{"formula": "Hg3PI3", "sg": "Pm, no. 6", "xc": "PBEsol", "transverse speed of sound in a polycrystal [km/s]": 0.947, "elastic Debye temperature [K]": 96.59}
{"formula": "BeMg3S2Te2", "sg": "R3m, no. 160", "xc": "MACE-MPA-0 (machine-learned potential)", "elastic constant C44 [GPa]": 10.66, "Poisson's ratio (Hill average)": 0.349, "longitudinal speed of sound in a polycrystal [km/s]": 4.630, "transverse speed of sound in a polycrystal [km/s]": 2.229, "elastic Debye temperature [K]": 252.0}
{"formula": "Y3AlO6", "sg": "R3, no. 146", "xc": "MACE-MPA-0 (machine-learned potential)", "volume [Å³/atom]": 13.0}
{"formula": "Gd2Ni8SnGe", "sg": "Immm, no. 71", "xc": "r²SCAN", "volume [Å³/atom]": 14.5}
{"formula": "V2Au", "sg": "C2/m, no. 12", "xc": "PBEsol", "elastic Debye temperature [K]": 320.3}
{"formula": "Hf4FeCu3", "sg": "Pmmm", "case": "+2.4% biaxial strain in the (001) plane", "xc": "OFR2", "net magnetic moment [μB/atom]": 0.05}
{"formula": "C6H21GaN3P", "sg": "Cc, no. 9", "xc": "optPBE-vdW", "remark": "doubtful", "hole mass (harmonic mean over directions) [m_e]": 6.440}
{"formula": "Mg2CdI6", "sg": "C2/m, no. 12", "case": "2 GPa", "xc": "DSH", "computed band gap [eV]": 4.12}
{"formula": "Au2MgSiS3Se", "sg": "Cm, no. 8", "xc": "evGW0@r²SCAN", "computed smallest direct gap [eV]": 2.521, "median energy of the optical transitions [eV]": 6.197}
{"formula": "Cd2Pb3O8", "sg": "C2/m, no. 12", "case": "with the lattice vectors of Cd2Sn3O8", "xc": "PBEsol", "mean electron effective mass [m_e]": 0.16}
{"formula": "PtCu3Al3", "sg": "R3m, no. 160", "xc": "LDA", "density of states within about 0.2 eV of the Fermi level [states/eV per atom]": 0.337}
{"formula": "Ba2Ca2ZnCd", "sg": "Amm2, no. 38", "xc": "r²SCAN-L", "remark": "doubtful: it includes the strain energy of another functional's geometry", "formation energy [eV/atom]": -0.16}
{"formula": "Pt6Mn5Cu", "sg": "C2/m, no. 12", "xc": "HSEsol", "remark": "not the ground state", "density of states within about 0.4 eV of the Fermi level [states/eV per atom]": 0.318, "spin polarisation near the Fermi level [%]": -18.90, "largest spin moment on one atom [μB]": 4.308}
{"formula": "MnCo2Al3", "sg": "P4/mmm, no. 123", "xc": "PBEsol", "lowest optical phonon at the zone centre (negative if imaginary) [cm⁻¹]": 168.6}
{"formula": "Sr12Si3GeO4", "sg": "Pm", "case": "+3% uniaxial strain along [001]", "xc": "r²SCAN", "lattice constant a [Å]": 7.075, "lattice constant b [Å]": 10.07, "lattice constant c [Å]": 7.371, "density [g/cm³]": 4.022, "mean distance to the nearest neighbour [Å]": 2.696, "shortest distance from Sr to its first shell of neighbours [Å]": 2.557}
{"formula": "PtSn2Ta2S10", "sg": "P-3m1, no. 164", "xc": "GAM", "remark": "doubtful: it includes the strain energy of another functional's geometry", "formation energy [eV/atom]": -0.27}